Simulation summary

We ran rev-vdW-DF2 on the band of the torsion of OH bonded to Si (one mode per cell) at the reacting site after the step O-MoCl4* + SiH4 → O-MoHCl3* + SiH3Cl (earlier: MoCl5 binds at O-H and loses Cl as HCl) on α-cristobalite SiO2(101) with 4.9 single silanols per nm² (1.6 nm² cell) (remark: such values missed their lab check in r2SCAN+rVV10; the product may have lower forms) and found that its harmonic wavenumber is 414 cm-1. We ran ωB97M-V//r2SCAN+rVV10 on the ligand transfer F* + TiCl4 → Cl* + TiFCl3, which hands Cl to a top Al atom (originally bonded to 3 O and 3 F; already with 1 Cl in place of as many F) on fluorinated α-Al$_2$O$_3$(0001), θ(F) = 15.3 nm⁻² (1.37 nm² supercell) (remark: r2SCAN+rVV10 missed its lab check on barriers; a higher saddle may lie on the way; a surface atom is also pulled from its site; the product has a lower form) and found that its overall barrier (largest rise from any state to a later one, desorption included) is 2.61 eV. We ran r2SCAN on r2SCAN+rVV10 geometries on a C atom (bonded to 3 H and Pt; C-Pt 2.03 Å) of intact adsorbed Pt(MeCp)Me3 on pristine GaAs(110) (coverage = 0.74/nm2) (remark: partly dissociated, with a bond stretched by over 18%; less sure, as electrons probably drifted into a level that the hole pulls down) and found that its Bader charge of C (with the core hole, counting its charge) is -1.03 e and its adsorbate's gain of Bader electrons with the core hole (which overstates the charge transfer) is 0.28. When Hf segregated at the Σ7 (21-30)[0001] symmetric tilt grain boundary in hcp Ru (one solute per 0.61 nm² of boundary area) is calculated with r2SCAN (remark: this method missed its lab check), the segregation energy from a substitutional site in bulk Ru (negative if bound) (most stable site) is -1.93 eV.